Calculated properties

Task: estimate the LDA result for CsHg2GaTe4 (I222) (remark: doubtful: it includes the strain energy of another functional's geometry).
Answer: formation energy per atom -0.34 eV atom⁻¹

Q: What does HSE06+D3 give for HfS3 (P21/m)?
A: The theoretical bandgap is 1.93 eV.
In experiments on HfS3 (P21/m), the optical gap is 2.8 eV (ZrSe3 type, optical absorption).

Q: What does LDA give for ZnInSbTe (R3m)?
A: The formation energy per atom is -0.14 eV atom⁻¹.

Q: What does MACE-MPA-0 (machine-learned potential) give for Nb4Mo2Co7 (R3m) ((0001) in-plane biaxial strain of +3.6%, no out-of-plane cell relaxation)?
A: The elastic strain energy is 45.53 meV per atom and the average in-plane stress (σ_xx + σ_yy)/2 (tensile > 0) is 14.00 GPa.

Q: What does r2SCAN give for Ag3Au5Al6 (Amm2) (under 7.5 GPa)?
A: The longest Al bond length in the first coordination shell is 3.368 Å and the relative volume change is -5.458 %.

Q: What does rMS-RPBEl give for TiW2Mo4Al (R3m) (R3m ordering, 75% unlike pairs) (remark: doubtful: it includes the strain energy of another functional's geometry)?
A: The energy difference ΔE with respect to the R-3m arrangement having 100% dissimilar-atom pairs is 4.421 meV per atom.

Task: estimate the PBEsol result for SrCaPb2Te4 (P2/m).
Answer: theoretical bandgap 1.40 eV

Task: estimate the BEEF-vdW result for Mg2ScSbO6 (R3).
Answer: bulk elastic modulus 153 GPa

Task: estimate the PET-MAD-S 1.6 (machine-learned potential) result for Sr4Au3Sb (I4/mmm).
Answer: Hill-averaged shear modulus G_H 23.78 GPa, aggregate Young's modulus Y (VRH) 59.46 GPa, elastic stiffness constant C11 68.24 GPa, elastic stiffness constant C12 27.10 GPa, elastic stiffness constant C13 22.42 GPa and elastic stiffness constant C33 77.00 GPa

Q: What does PET-OMat-S (machine-learned potential) give for HfZrSiGe (P21/m)?
A: The volume is 18.1 Å3/atom.

Q: What does PBEsol give for Mn2Fe2Ni3 (R3m) (under 10 GPa)?
A: The lattice constant a is 2.403 Å, the c is 41.66 Å, the calculated density is 9.512 g/cm^3, the mean distance to the closest neighbouring atom is 2.388 Å, the d_min(Fe–first shell) is 2.352 Å and the longest Fe bond length in the first coordination shell is 2.429 Å.

Q: What does MACE-MPA-0 (machine-learned potential) give for TiMo3 (Fm-3m) (+3% biaxial strain in the (111) plane)?
A: The elastic strain energy is 23.67 meV per atom and the average in-plane stress (σ_xx + σ_yy)/2 (tensile > 0) is 8.154 GPa.

Task: estimate the PBEsol result for Sn5ZnSe5Te (Pmm2).
Answer: formation energy per atom -0.37 eV atom⁻¹

Task: estimate the PBEsol result for BaPbTi2O6 (Amm2) (at 10 GPa).
Answer: lattice constant a 7.753 Å, b 5.499 Å, c 5.505 Å, calculated density 7.588 g/cm^3, mean distance to the closest neighbouring atom 2.056 Å and d_min(Ti–first shell) 1.893 Å

Q: What does SCAN+rVV10 give for ScTiSnN (P-3m1)?
A: The theoretical bandgap is 0.00 eV.

Q: What does AM05 give for Ni4S (I-42m) (on the lattice of Pd4S)?
A: The net spin moment is 0.33 μ_B/atom.

Task: estimate the HSEsol result for ScRhIn5 (P4/mmm).
Answer: DOS within ~0.2 eV of E_F 0.246 states/eV per atom

Task: estimate the GAM result for Cu3Al2GaSe6 (C2).
Answer: average electron effective mass 0.20 m_0

Q: What does r²SCAN+D3(BJ) give for AsOFCl2 (P21/c) (at 4 GPa)?
A: The average electron effective mass is 0.85 m_0.

Task: estimate the r2SCAN result for Ta4Mo3 (I4mm).
Answer: calculated density 14.17 g/cm^3, mean distance to the closest neighbouring atom 2.776 Å, lattice constant a 3.217 Å, c 22.91 Å and shortest interatomic distance involving Mo 2.732 Å

Q: What does MACE-MPA-0 (machine-learned potential) give for Sc2FeAl4Ge2 (I4/mmm)?
A: The softest optical mode frequency at q = 0 (negative if unstable) is 91.54 1/cm.

Task: estimate the PET-MAD-S 1.6 (machine-learned potential) result for Hf4GaGeB2 (P-6m2) (on the lattice of Hf4GaGeC2).
Answer: elastic stiffness constant C44 110.2 GPa, Poisson's ratio from the Hill-averaged bulk and shear moduli 0.280, aggregate compressional wave velocity V_P 4.646 km s⁻¹, aggregate shear-wave velocity V_S 2.570 km s⁻¹ and Debye characteristic temperature from elastic data 338.3 K

Q: What does HSE06 give for C4H7BrINTe2 (Cc)?
A: The theoretical smallest valence-to-conduction band gap at the same k-point is 2.781 eV and the hole effective mass (harmonic mean over directions) is 2.299 m_0.

Q: What does MS-PBEl give for lithium metathiogermanate (Li2GeS3) (Imm2)?
A: The hole effective mass (harmonic mean over directions) is 1.149 m_0.